Computed values

According to evGW0@r2SCAN, a 2D slab of WMoS3Te in Pm (1-layer slab) has a computed energy band gap of 2.5 eV. According to PBE0-1/3, CuAuBi2Te6 in Cm has a computed energy band gap of 1.5 eV. At the GGA-PBEsol level, MnGaB in Cmmm shows a DOS within ~0.2 eV of EF of 0.491 states/eV per atom. According to HSE06, Hf2Ta5NbC6 in R3m (middle dopant–dopant configuration) (remark: doubtful: it includes the strain energy of another functional's geometry) has a binding energy Eb of the defect pair (negative for attraction) of 0.076 eV. At the GGA-PBEsol level, a neutral calcium vacancy (site 2 of 3) in Ca3Y in P4/nmm (32-atom simulation cell, Ca-rich chemical potentials) shows a formation energy of 1.4 eV. At the HSE06 level, the (100) surface of SrCaCr2O8 in I-4m2 (11.1 Å film) shows a γ_surf of 0.3 J/m2. At the HSE12 level, the (110) surface of V3GaC in Cmcm (8.5 Å film) shows a DOS within ~0.2 eV of EF of 0.291 states/eV per atom. According to GGA-PBEsol, Li substituting for Au (site 6 of 7) in Pd2Au7CuSn6 in Pm (1 in 14) has a substitution energy of -1.1 eV.